Calculated properties

compound & symmetry & case & method & remark & result \\
\hline
InAlAsSb & R3m, No. 160 & P-on-As substitution, on 1 of 7 sublattice sites & DFT-PBEsol & - & N(E) within ~0.4 eV of E$_{F}$ 0.072 states/eV per atom \\
NbWMo2S8 & P3m1 & neutral W-on-Mo antisite (site 2 of 2), 36-atom cell & GFN1-xTB (tight binding) & - & N(E) within ~0.4 eV of E$_{F}$ 0.237 states/eV per atom \\
Re$_{2}$MoO$_{9}$ & Cmmm, No. 65 & - & DFT-PBEsol & doubtful & N(E) within ~0.4 eV of E$_{F}$ 0.293 states/eV per atom \\
Fe$_{2}$CoNi & P4/mmm, No. 123 & - & PW91 & - & N(E) within ~0.4 eV of E$_{F}$ 0.988 states/eV per atom; spin polarization P close to the Fermi level -68.67 %; maximum local spin moment 2.650 Bohr magnetons \\